{"compound": "orthorhombic Ga8Cd3", "space_group": "Immm, no. 71", "method": "rev-vdW-DF2", "D(E) averaged from about 0.4 eV below to about 0.4 eV above EF [states/eV per atom]": 0.364}
{"compound": "monoclinic Sb4STe5", "space_group": "Pm, no. 6", "method": "PET-OMat-S+D3(BJ) (machine-learned potential)", "cell volume per atom [A^3/atom]": 30.5}
{"compound": "InSbTe3", "system": "freestanding sheet", "method": "HSE06@PBE", "calculated energy band gap [eV]": 0.80}
{"compound": "trigonal Sn2AuPd2Cu", "space_group": "P-3m1, no. 164", "method": "LDA", "D(E) averaged from about 0.2 eV below to about 0.2 eV above EF [states/eV per atom]": 0.297}
{"compound": "trigonal InLiTe2", "space_group": "P3m1, no. 156", "method": "PBEsol", "cell volume per atom [A^3/atom]": 32.0}
{"compound": "rhombohedral Ni3ZnO4", "space_group": "R-3m, no. 166", "system": "(0001) plane strained biaxially by +1%", "method": "rigid-ion Morse (force field)", "ΔE vs. the undeformed cell [meV atom⁻¹]": 2.173, "avg. in-plane stress (+ = tension) [GPa]": 3.740}
{"compound": "cubic NiRuSi", "space_group": "F-43m, no. 216", "method": "PBE", "ΔEf [eV per atom]": 0.05}
{"compound": "monoclinic PtZrGeSi", "space_group": "Pm, no. 6", "method": "r2SCAN", "D(E) averaged from about 0.2 eV below to about 0.2 eV above EF [states/eV per atom]": 0.469}
{"compound": "ReMoS4", "system": "freestanding sheet, +2.4% in-plane biaxial strain", "method": "RPBE", "D(E) averaged from about 0.2 eV below to about 0.2 eV above EF [states/eV per atom]": 0.447}
{"compound": "orthorhombic Sn8AuAg", "space_group": "C222, no. 21", "method": "PW91", "cell volume per atom [A^3/atom]": 26.9}
{"compound": "PbPS3", "system": "sheet", "method": "PBEsol", "electron affinity χ [eV]": 4.37}
{"compound": "tetragonal TiHfSi2O8", "space_group": "I-4m2, no. 119", "system": "+2.4% biaxial strain in (001), no Poisson relaxation", "method": "PBE", "average nearest-neighbour interatomic distance [Å]": 1.732, "smallest first-neighbour distance of hafnium [Å]": 2.153, "longest Hf bond length in the first coordination shell [Å]": 2.260}
{"compound": "monoclinic Cu4ClI3", "space_group": "Cm, no. 8", "system": "+1.8% [001]/[010] shear strain", "method": "PBEsol", "electron effective mass [m_e]": 0.17}
{"compound": "rhombohedral CrAgSeTe", "space_group": "R3m, no. 160", "system": "(0001) plane strained biaxially by -3%", "method": "optB88-vdW", "D(E) averaged from about 0.2 eV below to about 0.2 eV above EF [states/eV per atom]": 0.491, "⟨vF⟩ [10⁵ m/s]": 3.548, "near-EF spin polarization [%]": 95.67, "largest atomic spin magnetic moment [μB]": 3.173, "ΔE vs. the undeformed cell [meV atom⁻¹]": 8.020, "avg. in-plane stress (+ = tension) [GPa]": -1.312}
{"compound": "orthorhombic Zr2AlLiSe6", "space_group": "Pmm2, no. 25", "system": "at a pressure of 2 GPa", "method": "HSE06@PBE", "calculated energy band gap [eV]": 1.53}
{"compound": "tetragonal Ti2ZrBa3O9", "space_group": "P4mm, no. 99", "system": "+2.25% biaxial strain in (001), no Poisson relaxation", "method": "rigid-ion Morse (force field)", "remark": "doubtful", "ΔE vs. the undeformed cell [meV atom⁻¹]": 15.27, "avg. in-plane stress (+ = tension) [GPa]": 7.527}